First-principles data

| Compound | System | Functional | Unit-cell angle β [degrees] | Unit-cell volume per cation site [Å³] |
|---|---|---|---|---|
| monoclinic (P21/c) HfO2 with Mg on 6.25% of the cation sites and W on 6.25% of the cation sites | stress-free, one quasi-random Hf28Mg2W2O64 cell | r2SCAN+rVV10 | 99.2 | 33.91 |
| monoclinic (P21/c) HfO2 where La occupies 6.25% of the cation sites and H occupies 3.12% of the anion sites | zero pressure, one Hf30La2O62H2 SQS | r2SCAN+rVV10 | 98.6 | 34.79 |
| monoclinic (P21/c) ZrO2 with Ga on 9.38% of the cation sites and V on 9.38% of the cation sites | stress-free, one quasi-random Zr26Ga3V3O64 cell | r2SCAN+rVV10 | 97.8 | 34.50 |